Simulation summary

crystal  symmetry  method  remark  excess enthalpy over a mechanical mixture of Cm Cs<sub>4</sub>Sb<sub>2</sub>O<sub>5</sub> and Cm Cs<sub>4</sub>Bi<sub>2</sub>O<sub>5</sub> [meV/atom]
BiCs<sub>4</sub>SbO<sub>5</sub>  Cm  hybrid DFT (HSE06)  doubtful: the cell and its end members may not have kept one structure  -3.067